Calculated properties

Compound & Symmetry & Case & Theory & Elastic strain energy [meV per atom] & Mean biaxial stress (tension positive) [GPa] \\
\hline
ordered Sn₀.₁₂₅Si₀.₈₇₅ & R3 & +3% biaxial strain in the (0001) plane & MS2 & 17.89 & 4.720 \\